According to HSE06 hybrid DFT, Cs₂InBiI₆ in Fm3̄m has a volume of 51 Å³ per atom.